Calculated properties

r2SCAN predicts that Co2Si-type Ni2Ge has a transport spin polarization (negative if minority spins dominate) of 0.00 %, a min. plasma freq. over all directions of 3.96 eV, a maximum directional plasma frequency ωp,max of 4.27 eV, an electron mean free path–resistivity product λρ_0 of 12.2 10⁻¹⁶ Ω m², a ρλ along the best axis of 11.2 10⁻¹⁶ Ω m² and a resistivity scaling figure of merit ρ0 × λ (worst axis) of 13.9 10⁻¹⁶ Ω m².
r2SCAN gives Ag5Al4 [P-1] a transport spin polarization (negative if minority spins dominate) of 0.00 %, a min. plasma freq. over all directions of 5.64 eV, a maximum directional plasma frequency ωp,max of 6.30 eV, an electron mean free path–resistivity product λρ_0 of 16.2 10⁻¹⁶ Ω m², a ρλ along the best axis of 15.2 10⁻¹⁶ Ω m² and a resistivity scaling figure of merit ρ0 × λ (worst axis) of 17.0 10⁻¹⁶ Ω m².
r2SCAN gives cubic Laves phase UIr2 a transport spin polarization (negative if minority spins dominate) of -10 %, a min. plasma freq. over all directions of 3.47 eV, a maximum directional plasma frequency ωp,max of 3.47 eV, an electron mean free path–resistivity product λρ_0 of 11.0 10⁻¹⁶ Ω m², a ρλ along the best axis of 11.0 10⁻¹⁶ Ω m² and a resistivity scaling figure of merit ρ0 × λ (worst axis) of 11.0 10⁻¹⁶ Ω m².
r2SCAN predicts that MnCuAl2 [P4/mmm] has a transport spin polarization (negative if minority spins dominate) of 0.00 %, a min. plasma freq. over all directions of 4.46 eV, a maximum directional plasma frequency ωp,max of 4.71 eV, an electron mean free path–resistivity product λρ_0 of 14.5 10⁻¹⁶ Ω m², a ρλ along the best axis of 14.3 10⁻¹⁶ Ω m² and a resistivity scaling figure of merit ρ0 × λ (worst axis) of 14.8 10⁻¹⁶ Ω m².
r2SCAN predicts that ReAl6 [Cmcm] has a transport spin polarization (negative if minority spins dominate) of 0.00 %, a min. plasma freq. over all directions of 2.44 eV, a maximum directional plasma frequency ωp,max of 3.58 eV, an electron mean free path–resistivity product λρ_0 of 28.9 10⁻¹⁶ Ω m², a ρλ along the best axis of 22.0 10⁻¹⁶ Ω m² and a resistivity scaling figure of merit ρ0 × λ (worst axis) of 49.0 10⁻¹⁶ Ω m².
r2SCAN predicts that D011 NiAl3 has a transport spin polarization (negative if minority spins dominate) of 0.00 %, a min. plasma freq. over all directions of 4.62 eV, a maximum directional plasma frequency ωp,max of 5.20 eV, an electron mean free path–resistivity product λρ_0 of 15.7 10⁻¹⁶ Ω m², a ρλ along the best axis of 13.5 10⁻¹⁶ Ω m² and a resistivity scaling figure of merit ρ0 × λ (worst axis) of 18.4 10⁻¹⁶ Ω m².
r2SCAN predicts that BaNi2Al9 [P6/mmm] has a transport spin polarization (negative if minority spins dominate) of 0.00 %, a min. plasma freq. over all directions of 3.78 eV, a maximum directional plasma frequency ωp,max of 4.32 eV, an electron mean free path–resistivity product λρ_0 of 19.6 10⁻¹⁶ Ω m², a ρλ along the best axis of 16.7 10⁻¹⁶ Ω m² and a resistivity scaling figure of merit ρ0 × λ (worst axis) of 21.5 10⁻¹⁶ Ω m².